Simulation summary

Q: What does N12 give for triclinic Ca<sub>2</sub>AlGaO<sub>5</sub> (space group P1) (remark: doubtful: it includes the strain energy of another functional's geometry)?
A: The mixing energy relative to Ca<sub>2</sub>Ga<sub>2</sub>O<sub>5</sub> and Ca<sub>2</sub>Al<sub>2</sub>O<sub>5</sub> in the Ima2 structure is 2.034 meV/atom.